Computed values

amorphous InGaZnO4 (cooled at 270 K/ps), Zn atom (bonded to 4 O; 3.93 Å from the defect) at interstitial H (charge -1; as a hydroxyl; nearest metals Zn at 2.6 Å, In at 2.6 Å, In at 2.7 Å, Ga at 3.0 Å and In at 3.4 Å) | HSE06 on r2SCAN geometries (remark: such values missed their lab check; a learned potential made the glass; metals trap two of the electrons, and in HSE06 such forms are almost never as stable as charge +1) | quadrupole coupling C_Q of ⁶⁷Zn: 43.3 MHz